monoclinic Hf$_5$TiN$_5$ (hafnium titanium nitride) in C2/m | r2SCAN meta-GGA | resistivity × MFP, worst axis: 21.5 ×10⁻¹⁶ Ω m²
orthorhombic Ca$_3$Ni$_4$As$_4$ (calcium nickel arsenide) in Pmmm | r2SCAN meta-GGA | net magnetization: 0.00 μB per atom
monoclinic SrNF in C2/m | r2SCAN shifted to the HSE06 gap | refractive index in the long-wavelength limit: 2.07 | electronic part of the relative permittivity (ε$_{el}$): 4.31 | real refractive index (589 nm): 2.64 | long-wavelength birefringence: 0.775 | Δn at 589 nm: 1.699 | direct absorption edge (α = 1 μm⁻¹): 2.35 eV
orthorhombic intermetallic YSc$_2$Au in Cmcm | r2SCAN meta-GGA | mean atomic volume: 24.7 Å3/atom